[transition-state theory on ωB97M-V//r2SCAN+rVV10] amorphous SiO2 with 4.1 OH per nm², carrying the product of O-H* + RuCp2 → O-Ru(C5H5)* + CpH, H2 adsorbed, 1.45 nm² cell, gas at 10 Pa (remark: not checked against measurements; one patch of a glass that a learned potential made; the precursor's own reaction is doubtful; the slab has a lower form): common logarithm of the fraction of sites occupied by the intact molecule at equilibrium at 250 °C, disregarding reactions = -7.1
[transition-state theory on HSE06-D3(BJ)//r2SCAN+rVV10] amorphous Si3N4 surface with 4.3 NH2 nm⁻² and 4.3 NH nm⁻², H2 adsorbed on a full inhibitor layer of benzotriazole (bound by benzotriazole + NH2* → C6H4N3* + NH3; 3.4 per nm²), 1.16 nm² surface unit cell, gas-phase pressure of 10 Pa (remark: r2SCAN+rVV10 missed its lab check on layers' densities and losses; one patch of a glass that a learned potential made; the slab has a lower form): common logarithm of the fraction of sites occupied by the intact molecule at equilibrium at 250 °C, disregarding reactions = -7.2
[transition-state theory on rev-vdW-DF2//r2SCAN+rVV10] amorphous Al2O3 with 7.2 OH per nm², MoF6 adsorbed on a full inhibitor layer of butylphosphonic acid (bound by BuPO3H2 + OH* → PC4H10O3* + H2O; 5.4 per nm²), less one molecule per cell,, 1.11 nm² cell, gas at 10 Pa (remark: not checked against measurements; one patch of a glass that a learned potential made; the reference layer relaxed to a lower form; the slab has a lower form; with estimated vibrations): common logarithm of the fraction of sites occupied by the intact molecule at equilibrium at 400 °C, disregarding reactions = -7.4
[transition-state theory on r2SCAN+rVV10] pristine Ru(0001), pentakis(dimethylamido)tantalum adsorbed on a full inhibitor layer of (dimethylamino)trimethylsilane (bound by SiMe3(NMe2) → SiC5H14N* + ½ H2; 1.9 per nm²), 1.57 nm² surface unit cell, gas-phase pressure of 10 Pa (remark: not checked against measurements; with estimated vibrations): common logarithm of the fraction of sites occupied by the intact molecule at equilibrium at 250 °C, disregarding reactions = -10.5
[transition-state theory on r2SCAN+rVV10] pristine W(110), MoOCl4 adsorbed on a full inhibitor layer of 3-hexyne (bound by hexyne → C6H9* + ½ H2; 3.4 per nm²), 1.48 nm² surface unit cell, gas-phase pressure of 10 Pa (remark: not checked against measurements; each molecule is taken to wait as the bound ion; the adsorbed precursor is ionized, so this holds only at about one per cell; with estimated vibrations): common logarithm of the fraction of sites occupied by the intact molecule at equilibrium at 400 °C, disregarding reactions = -0.6
[transition-state theory on r2SCAN+rVV10] amorphous HfO2 with 6.7 OH per nm², tricarbonyl(trimethylenemethane)ruthenium adsorbed on a full inhibitor layer of trimethoxy(propyl)silane (bound by Si(nPr)(OMe)3 + H* → SiC5H13O2* + CH4O; 2.5 per nm²), less one molecule per cell,, 1.19 nm² cell, gas at 10 Pa (remark: not checked against measurements; one patch of a glass that a learned potential made; with estimated vibrations): common logarithm of the fraction of sites occupied by the intact molecule at equilibrium at 250 °C, disregarding reactions = -7.7